PBEsol gives Ba$_{2}$SrCaS$_{4}$ (barium strontium calcium sulfide) [P2/m, No. 10] (+2.25% strain along [100], no Poisson relaxation) (remark: without LO-TO splitting) a highest-frequency Γ mode without LO–TO splitting of 242 1/cm. MACE-MPA-0 (machine-learned potential) gives intermetallic Fe$_{2}$Pd$_{4}$CuPt [Cmmm, No. 65] (external pressure of 8 GPa) (remark: without LO-TO splitting) a highest-frequency Γ mode without LO–TO splitting of 256 1/cm. GFN1-xTB (tight binding) gives Ga5In3N8 [P3m1] (remark: without LO-TO splitting) a highest-frequency Γ mode without LO–TO splitting of 505 1/cm. r2SCAN predicts that intermetallic Rh$_{3}$Sn [I4/mmm, No. 139] (under biaxial strain of -3% in the (100) plane, other dimensions fixed) (remark: without LO-TO splitting) has a highest-frequency Γ mode without LO–TO splitting of 258 1/cm. r2SCAN+D3(BJ) gives 3R-niobium(IV) selenide [R3m, No. 160] (uniaxially strained by -1% along [11$\bar{2}$0]) (remark: without LO-TO splitting) a highest-frequency Γ mode without LO–TO splitting of 286 1/cm. PET-OMat-S (machine-learned potential) predicts that intermetallic V$_{3}$Mo$_{2}$ [R$\bar{3}$m, No. 166] (external pressure of 3 GPa) (remark: without LO-TO splitting) has a highest-frequency Γ mode without LO–TO splitting of 269 1/cm. PET-OMAD-S (machine-learned potential) predicts that Pb$_{3}$Zn$_{2}$Te$_{5}$ (lead zinc telluride) [C2/m, No. 12] (remark: without LO-TO splitting) has a highest-frequency Γ mode without LO–TO splitting of 151 1/cm. PBEsol gives B$_{4}$NP$_{2}$As [Cm, No. 8] (remark: without LO-TO splitting) a highest-frequency Γ mode without LO–TO splitting of 915 1/cm. PBEsol gives KLiZnS$_{2}$ (potassium lithium zinc sulfide) [I$\bar{4}$m2, No. 119] (remark: without LO-TO splitting) a highest-frequency Γ mode without LO–TO splitting of 434 1/cm. r2SCAN predicts that In6NP4As [R3] (-1% biaxial strain in the (0001) plane) (remark: without LO-TO splitting) has a highest-frequency Γ mode without LO–TO splitting of 470 1/cm. r2SCAN predicts that intermetallic SrLiIn$_{4}$Pd$_{2}$ [Immm, No. 71] (remark: without LO-TO splitting) has a highest-frequency Γ mode without LO–TO splitting of 435 1/cm. PBEsol predicts that Mg$_{3}$SnS$_{4}$ (magnesium tin sulfide) [P4/mmm, No. 123] (+3.6% [100]/[001] shear strain) (remark: without LO-TO splitting) has a highest-frequency Γ mode without LO–TO splitting of 304 1/cm.